Computed values

When PtZn₂In in #119 is calculated with HSEsol+SOC, the volume is 15.6 Å³ per atom.

When NaCaLaF₆ in #143 (ε_biax = -2% in the (0001) plane) is calculated with r2SCAN meta-GGA, the lattice constant a is 5.935 Å, the c is 3.821 Å, the density ρ is 4.502 g/cm3, the ⟨d_NN⟩ is 2.295 Å, the shortest center-to-vertex distance in the Na coordination polyhedron is 2.264 Å and the longest Na bond length in the first coordination shell is 2.302 Å.

When BaAu₂ in #191 is calculated with DFT (PBEsol), the min. optical phonon freq. at Γ (imag. as negative) is 47.76 cm-1.

We ran HSE06 hybrid DFT on PdCu₂Al₃ in #123 and found that its min. optical phonon freq. at Γ (imag. as negative) is 94.31 cm-1.

We ran DFT (PBEsol) on TaSe₂F in #74 and found that its Debye temperature from elastic wave velocities is 278.7 K.

We ran r2SCAN meta-GGA on MgLa₂SiO₆ in #12 (in the MgLa₂TiO₆ lattice) and found that its total (electronic + ionic) dielectric constant is 37.0.

We ran DFT-LDA on SnTaNbO₆ in #8 (ε_biax = +0.5% in the (001) plane) and found that its E_strained − E_unstrained is 0.492 meV/atom and its mean in-plane stress (negative in compression) is 1.123 GPa.

When TiNbMoZn in #99 is calculated with r2SCAN meta-GGA, the volume is 16.0 Å³ per atom.